Simulation summary

When the reaction Al-O + H2 → Al-H + H-O of one molecule with one Al-O bond in amorphous Al2O3 (at one 1.83 Å bond picked for a low transition state and for a low product, with the attacked Al bonded to 5 O, and the leaving O to 3 Al at angles of 118° and 148° to the bond) is calculated with rev-vdW-DF2 on r²SCAN+rVV10 geometries (remark: the same calculation in r2SCAN+rVV10 missed its lab check on reaction energies; a learned potential made the glass; other bonds change too; the search is unsure in glasses with a metal; includes a lasting rearrangement of the glass), the ΔrE relative to the infinitely separated molecule and glass, negative if exoergic is 0.49 eV.
We ran r²SCAN on r²SCAN+rVV10 geometries on the reaction Si-C + HF → Si-F + H-C of one molecule with one Si-C bond in SiOCN (amorphous, 11 at% H, model formula Si₄₀O₄₀N₁₈C₁₀H₁₄) (one typical site, d(Si–C) = 1.86 Å, ∠Si–C–X = 109°, 110° and 112° to this bond, attacked Si coordination 2 O + 1 N + 1 C, leaving C coordination 2 H + 2 Si) (remark: the same calculation in r2SCAN+rVV10 missed its lab check on reaction energies; the glass is a bond-switching model) and found that its ΔrE relative to the infinitely separated molecule and glass, negative if exoergic is -0.56 eV.
We ran RPBE//rev-vdW-DF2 on the bond scission of adsorbed CHCHO that gives C₂H₂* and O* on iridium (111) (remark: not checked against measurements) and found that its ΔEr (each adsorbed species calculated separately) is 0.06 eV.
We ran r²SCAN+rVV10//rev-vdW-DF2 on the reaction CH* → C* + H* on Al/Sc-terminated Al3Sc(111) precovered with 13.8 Al per nm² (1.16 nm² surface supercell) (remark: not checked against measurements) and found that its ΔEr (each adsorbed species calculated separately) is 0.78 eV.
When the reaction Al(EtCp)(CH3)2* → Al(CH3)2* + (EtCp)* on Al-terminated RuAl(100) is calculated with RPBE//rev-vdW-DF2 (remark: this method puts whole depositions too far uphill), the ΔEr (each adsorbed species calculated separately) is -0.06 eV.
When the reaction Rh(Cp)* → Rh* + (Cp)* on Rh(211) is calculated with RPBE//rev-vdW-DF2 (remark: this method puts whole depositions too far uphill), the ΔEr (each adsorbed species calculated separately) is 0.16 eV.
We ran rev-vdW-DF2 on the reaction CoCl2* + Si(CH3)3* → CoCl* + SiCl(CH3)3* on Co(0001) (remark: this method puts whole depositions too far uphill) and found that its ΔEr (each adsorbed species calculated separately) is 0.84 eV.
When the reaction Al(CH3)2I* → Al(CH3)I* + CH3* on Al-terminated Al3Ta(110) is calculated with r²SCAN+rVV10//rev-vdW-DF2 (remark: this method puts whole depositions too far uphill), the ΔEr (each adsorbed species calculated separately) is 0.34 eV.